Simulation summary

compound & system & theory & remark & result \\
\hline
beta-trisilicon tetranitride & native nitrogen interstitial, charge -2, spin 1/2, about C1 symmetry, nucleus: N with 3 Si at 1.69 to 1.74 Å, 4.23 Å from the atom with the most spin & DD-PBE0 on HSE06 geometries & this charge is never the stable one & isotropic ¹⁴N hfcc 2.90 MHz; ¹⁴N anisotropic hyperfine constant b (A∥ = a + 2b) 1.04 MHz; C$_{Q}$(¹⁴N) -2.30 MHz; spin density integrated over the atom's Voronoi cell 0.018 electrons \\
aluminium nitride (AlN) & carbon in an interstitial position, charge +1, spin 1/2, about Cs symmetry, nucleus: N with 4 Al at 1.85 to 1.91 Å, 3.68 Å from the atom with the most spin, mean of 2 alike & PBEsol on HSE06 geometries & - & isotropic ¹⁴N hfcc 4.52 MHz; ¹⁴N anisotropic hyperfine constant b (A∥ = a + 2b) 0.85 MHz; C$_{Q}$(¹⁴N) -0.34 MHz; spin density integrated over the atom's Voronoi cell 0.015 electrons \\
gallium mononitride (GaN) & gallium–nitrogen divacancy, charge +1, spin 1/2, about C1 symmetry, nucleus: N with 3 Ga at 1.85 to 1.87 Å, 3.45 Å from the atom with the most spin, mean of 2 alike & PBEsol on HSE06 geometries & - & isotropic ¹⁴N hfcc 6.60 MHz; ¹⁴N anisotropic hyperfine constant b (A∥ = a + 2b) 4.36 MHz; C$_{Q}$(¹⁴N) -1.44 MHz; spin density integrated over the atom's Voronoi cell 0.095 electrons \\
sinoite (disilicon dinitride oxide) & aluminum-for-silicon substitution, charge 0, spin 1/2, about C1 symmetry, nucleus: N with 3 Si at 1.71 to 1.73 Å, 2.77 Å from the atom with the most spin & HSE06 & - & isotropic ¹⁴N hfcc 1.11 MHz; ¹⁴N anisotropic hyperfine constant b (A∥ = a + 2b) 2.21 MHz; C$_{Q}$(¹⁴N) -1.89 MHz; nuclear quadrupole coupling asymmetry η 0.08; spin density integrated over the atom's Voronoi cell 0.037 electrons; s contribution to the site's PAW-sphere spin magnetisation 0.001 electrons \\